Formula, Symmetry, Method, Reflectance at 450 nm [%], Reflectance at 550 nm [%], Reflectance at 633 nm [%], Reflectance at 650 nm [%]
orthorhombic Sc₆Rh₅Pd, "Immm, no. 71", DFT (r2SCAN), 28, 44, 57, 57